Simulation summary

| crystal | space group | theory | result |
|---|---|---|---|
| tetragonal BaCoSi | P4/nmm, No. 129 | r2SCAN+rVV10 | elastic stiffness constant C<sub>11</sub> 107 GPa; elastic stiffness constant C<sub>12</sub> 17.7 GPa; elastic stiffness constant C<sub>13</sub> 15.0 GPa; elastic stiffness constant C<sub>33</sub> 33.8 GPa; elastic stiffness constant C<sub>44</sub> 4.8 GPa; elastic stiffness constant C<sub>66</sub> 52.2 GPa |
| monoclinic Ba<sub>2</sub>N<sub>2</sub>S | C2/c, No. 15 | r2SCAN+rVV10 | elastic stiffness constant C<sub>46</sub> -15.2 GPa |
| monoclinic La<sub>8</sub>Co<sub>4</sub>Au | C2/m, No. 12 | DFT-r2SCAN | elastic stiffness constant C<sub>46</sub> 0.5 GPa |
| triclinic Ge<sub>4</sub>Se<sub>3</sub>S | P-1, No. 2 | r2SCAN+rVV10 | elastic stiffness constant C<sub>11</sub> 85.5 GPa; elastic stiffness constant C<sub>12</sub> 12.8 GPa; elastic stiffness constant C<sub>13</sub> 10.2 GPa; elastic stiffness constant C<sub>22</sub> 96.2 GPa; elastic stiffness constant C<sub>23</sub> 9.8 GPa; elastic stiffness constant C<sub>33</sub> 48.2 GPa |
| elpasolite Rb<sub>2</sub>NaGdF<sub>6</sub> | - | DFT-r2SCAN | elastic stiffness constant C<sub>11</sub> 80.7 GPa; elastic stiffness constant C<sub>12</sub> 19.5 GPa; elastic stiffness constant C<sub>44</sub> 16.6 GPa |
| monoclinic Mn<sub>2</sub>N | C2/m, No. 12 | DFT-r2SCAN | elastic stiffness constant C<sub>44</sub> 83.7 GPa; elastic stiffness constant C<sub>55</sub> 90.8 GPa; elastic stiffness constant C<sub>66</sub> 99.9 GPa; elastic stiffness constant C<sub>15</sub> -26.0 GPa; elastic stiffness constant C<sub>25</sub> 6.6 GPa; elastic stiffness constant C<sub>35</sub> -14.7 GPa |
| monoclinic Li<sub>3</sub>Gd(BO<sub>3</sub>)<sub>2</sub> | P2<sub>1</sub>/c, No. 14 | DFT-r2SCAN | elastic stiffness constant C<sub>44</sub> 42.8 GPa; elastic stiffness constant C<sub>55</sub> 52.1 GPa; elastic stiffness constant C<sub>66</sub> 45.4 GPa; elastic stiffness constant C<sub>15</sub> -8.0 GPa; elastic stiffness constant C<sub>25</sub> 0.8 GPa; elastic stiffness constant C<sub>35</sub> -5.7 GPa |
| orthorhombic Nb | Cccm, No. 66 | DFT-r2SCAN | elastic stiffness constant C<sub>11</sub> 200 GPa; elastic stiffness constant C<sub>12</sub> 177 GPa; elastic stiffness constant C<sub>13</sub> 130 GPa; elastic stiffness constant C<sub>22</sub> 213 GPa; elastic stiffness constant C<sub>23</sub> 131 GPa; elastic stiffness constant C<sub>33</sub> 244 GPa |
| CaHPO3·H2O | P21/c | r2SCAN+rVV10 | elastic stiffness constant C<sub>46</sub> -7.6 GPa |
| tetragonal KGa<sub>3</sub> | I-4m2, No. 119 | DFT-r2SCAN | elastic stiffness constant C<sub>11</sub> 89.6 GPa; elastic stiffness constant C<sub>12</sub> 7.9 GPa; elastic stiffness constant C<sub>13</sub> 17.3 GPa; elastic stiffness constant C<sub>33</sub> 90.7 GPa; elastic stiffness constant C<sub>44</sub> 26.0 GPa; elastic stiffness constant C<sub>66</sub> 10.9 GPa |
| monoclinic Hf<sub>5</sub>TiN<sub>5</sub> | C2/m, No. 12 | DFT-r2SCAN | elastic stiffness constant C<sub>46</sub> 4.1 GPa |
| triclinic BaRuO<sub>4</sub>F | P-1, No. 2 | DFT-r2SCAN | elastic stiffness constant C<sub>45</sub> -0.3 GPa; elastic stiffness constant C<sub>46</sub> 5.4 GPa; elastic stiffness constant C<sub>56</sub> 0.6 GPa |
| Y2Ga6Al | P-3m1 | DFT-r2SCAN | elastic stiffness constant C<sub>11</sub> 118 GPa; elastic stiffness constant C<sub>12</sub> 63.2 GPa; elastic stiffness constant C<sub>13</sub> 54.3 GPa; elastic stiffness constant C<sub>33</sub> 157 GPa; elastic stiffness constant C<sub>44</sub> 47.2 GPa; elastic stiffness constant C<sub>14</sub> -17.8 GPa |
| hexagonal Sc<sub>3</sub>Pt<sub>2</sub>Au<sub>3</sub> | P-62m, No. 189 | DFT-r2SCAN | elastic stiffness constant C<sub>11</sub> 211 GPa; elastic stiffness constant C<sub>12</sub> 120 GPa; elastic stiffness constant C<sub>13</sub> 96.6 GPa; elastic stiffness constant C<sub>33</sub> 143 GPa; elastic stiffness constant C<sub>44</sub> 51.8 GPa |
| orthorhombic ScNiZn<sub>2</sub> | Cmcm, No. 63 | DFT-r2SCAN | elastic stiffness constant C<sub>44</sub> 47.7 GPa; elastic stiffness constant C<sub>55</sub> 75.0 GPa; elastic stiffness constant C<sub>66</sub> 31.1 GPa |
| orthorhombic Ta<sub>5</sub>Ru<sub>6</sub>Pt | Immm, No. 71 | DFT-r2SCAN | elastic stiffness constant C<sub>11</sub> 401 GPa; elastic stiffness constant C<sub>12</sub> 232 GPa; elastic stiffness constant C<sub>13</sub> 199 GPa; elastic stiffness constant C<sub>22</sub> 371 GPa; elastic stiffness constant C<sub>23</sub> 221 GPa; elastic stiffness constant C<sub>33</sub> 405 GPa |
| orthorhombic SiSeS | Ima2, No. 46 | r2SCAN+rVV10 | elastic stiffness constant C<sub>11</sub> 117 GPa; elastic stiffness constant C<sub>12</sub> -0.9 GPa; elastic stiffness constant C<sub>13</sub> 5.1 GPa; elastic stiffness constant C<sub>22</sub> 14.5 GPa; elastic stiffness constant C<sub>23</sub> 11.4 GPa; elastic stiffness constant C<sub>33</sub> 13.9 GPa |
| triclinic C<sub>34</sub>H<sub>20</sub>CaO<sub>8</sub> | P-1, No. 2 | r2SCAN+rVV10 | elastic stiffness constant C<sub>11</sub> 19.0 GPa; elastic stiffness constant C<sub>12</sub> 13.8 GPa; elastic stiffness constant C<sub>13</sub> 31.9 GPa; elastic stiffness constant C<sub>22</sub> 16.0 GPa; elastic stiffness constant C<sub>23</sub> 34.0 GPa; elastic stiffness constant C<sub>33</sub> 94.4 GPa |
| orthorhombic Ca<sub>3</sub>AgIn | Cmcm, No. 63 | DFT-r2SCAN | elastic stiffness constant C<sub>11</sub> 60.1 GPa; elastic stiffness constant C<sub>12</sub> 23.0 GPa; elastic stiffness constant C<sub>13</sub> 10.2 GPa; elastic stiffness constant C<sub>22</sub> 40.6 GPa; elastic stiffness constant C<sub>23</sub> 22.1 GPa; elastic stiffness constant C<sub>33</sub> 62.0 GPa |
| orthorhombic Ba<sub>5</sub>Al<sub>2</sub>As<sub>6</sub> | Pbam, No. 55 | r2SCAN+rVV10 | elastic stiffness constant C<sub>44</sub> 26.5 GPa; elastic stiffness constant C<sub>55</sub> 27.3 GPa; elastic stiffness constant C<sub>66</sub> 25.2 GPa |
| monoclinic C<sub>9</sub>H<sub>17</sub>NO<sub>6</sub> | P2<sub>1</sub>, No. 4 | r2SCAN+rVV10 | elastic stiffness constant C<sub>46</sub> -2.9 GPa |
| rhombohedral Fe<sub>3</sub>Co<sub>4</sub> | R3m, No. 160 | DFT-r2SCAN | elastic stiffness constant C<sub>11</sub> 366 GPa; elastic stiffness constant C<sub>12</sub> 134 GPa; elastic stiffness constant C<sub>13</sub> 95.8 GPa; elastic stiffness constant C<sub>33</sub> 392 GPa; elastic stiffness constant C<sub>44</sub> 89.5 GPa; elastic stiffness constant C<sub>14</sub> 37.4 GPa |
| triclinic SmMn(SeO<sub>3</sub>)<sub>2</sub>Cl | P-1, No. 2 | r2SCAN+U | elastic stiffness constant C<sub>24</sub> -0.7 GPa; elastic stiffness constant C<sub>25</sub> 0.0 GPa; elastic stiffness constant C<sub>26</sub> -2.0 GPa; elastic stiffness constant C<sub>34</sub> -4.2 GPa; elastic stiffness constant C<sub>35</sub> 1.8 GPa; elastic stiffness constant C<sub>36</sub> 2.4 GPa |
| CoTi3Sn2(PO4)6 | P1 | r2SCAN+U | elastic stiffness constant C<sub>45</sub> -0.4 GPa; elastic stiffness constant C<sub>46</sub> -4.0 GPa; elastic stiffness constant C<sub>56</sub> 4.3 GPa |